When cubic silver chloride (100) grown on cubic silver bromide (100) is calculated with r2SCAN+rVV10 with HSE06 band edges, the valence offset (film less substrate) is -0.129 eV and the conduction offset (film less substrate) is 0.286 eV. We ran r2SCAN+rVV10 on R-3m CdCl2(0001) on R-3m NiCl2(0001) and found that its work of separation is 0.179 J/m², its shortest distance across is 3.49 Å and its interface dipole is 0.0110 eV. When tetragonal tantalum phosphide (001)/hexagonal gallium nitride (10-10) is calculated with r2SCAN+rVV10, the shortest distance across is 2.05 Å and the interface dipole is 0.253 eV. We ran r2SCAN+rVV10 with HSE06 band edges on orthorhombic yttrium monosilicide (010)/cubic sodium chloride (110), lattice match 3 (remark: this method failed a lab check: a barrier's change between two metals on one substrate) and found that its electron barrier is 1.21 eV and its hole barrier is 5.48 eV. We ran r2SCAN+rVV10 with HSE06 band edges on hexagonal tungsten carbide (10-10)/rock-salt lithium hydride (100) (remark: this method failed a lab check: a barrier's change between two metals on one substrate) and found that its electron barrier is 3.54 eV and its hole barrier is 0.420 eV. We ran DFT-r2SCAN on Co3 Cu1 Si8 (Pm-3m) and found that its volume is 12.8 Å³/atom. We ran r2SCAN+rVV10 with HSE06 band edges on rhombohedral gallium fluoride (01-12) grown on hexagonal zinc oxide (10-10) and found that its valence offset (film less substrate) is -4.40 eV and its conduction offset (film less substrate) is 0.840 eV. When cubic lanthanum aluminate (100)/silica (001) [P4_32_12] is calculated with r2SCAN+rVV10, the shortest distance across is 1.60 Å. We ran r2SCAN+rVV10 on trigonal magnesium bromide (0001)/cubic beryllium sulfide (110) and found that its work of separation is 0.191 J/m², its shortest distance across is 3.64 Å and its interface dipole is -0.108 eV. We ran r2SCAN+rVV10 with HSE06 band edges on tetragonal molybdenum disilicide (001)/tetragonal germanium dioxide (100), lattice match 2 (remark: this method failed a lab check: a barrier's change between two metals on one substrate) and found that its electron barrier is -0.280 eV and its hole barrier is 4.03 eV. In experiments on the interface of GaAs with Ge, the conduction band offset is 0.15 eV (in size, p-Ge on N,P-GaAs, C-V intercept). In experiments on the interface of Ge with GaAs, the valence band offset is 0.49 eV (in size). When cubic gallium arsenide (110) grown on cubic germanium (110), lattice match 2 is calculated with r2SCAN+rVV10 with HSE06 band edges, the valence offset (film less substrate) is -0.605 eV and the conduction offset (film less substrate) is 0.0300 eV. When Ta3C (C2/m) is calculated with DFT-r2SCAN, the net moment is 0.00 μB/atom. We ran r2SCAN+rVV10 with HSE06 band edges on cubic indium antimonide (100) grown on cubic lead telluride (100) and found that its valence offset (film less substrate) is 0.503 eV and its conduction offset (film less substrate) is 0.206 eV. When CrB-type tantalum monoboride (001)/tetragonal NaMgAs (001) is calculated with r2SCAN+rVV10, the shortest distance across is 2.39 Å and the interface dipole is 2.46 eV. We ran r2SCAN+rVV10 on fcc aluminum (100)/tetragonal barium orthostannate (001), lattice match 2 (remark: this method failed a lab check: work of separation) and found that its work of separation is 0.791 J/m². We ran HSE06 + spin-orbit coupling on the InxGa1−xAs (x = 0.5)/In0.25Ga0.75As0.6875Sb0.3125 heterojunction on a (001) InP substrate and found that its electron barrier from the first layer into the second is 0.204 eV, its hole barrier from the first layer into the second is -0.306 eV, its calculated first layer's gap is 0.652 eV and its calculated second layer's gap is 0.550 eV.